Computed values

Calculations on the gas-phase reaction GaMe2(OiPr) + HF → GaMeF(OiPr) + CH4 with transition-state theory on PBE0-D3(BJ) (remark: not checked against measurements; the barrier from the reactants' complex may be much higher) yield a log10 of the effective first-order rate constant in s⁻¹ for 100 Pa of coreactant at 200 °C of -0.6, a log10 of the effective first-order rate constant in s⁻¹ for 100 Pa of coreactant at 300 °C of -0.1 and a log10 of the effective first-order rate constant in s⁻¹ for 100 Pa of coreactant at 400 °C of 0.3.